DFT results

formula	space group	system	theory	remark	¹⁷⁷Hf Fermi contact hyperfine interaction [MHz]	¹⁷⁷Hf dipolar HFC A_dip (A∥ = A_iso + 2A_dip) [MHz]
o-hafnium oxide	Pca21, No. 29	F–Al complex (FO–AlHf), charge -1, spin 1/2, on the O site with 3 Hf at a mean 2.10 Å, about C1 symmetry, nucleus: Hf with 7 O at 2.05 to 2.23 Å, 3.42 Å from the atom with the most spin	r2SCAN on HSE06 geometries	hardly checked against measurements for such a metal; this charge is never the stable one; the electron may be partly the host's own; the orbital term is left out, and may be large; the isotropic part lacks core polarization	29.3	-0.88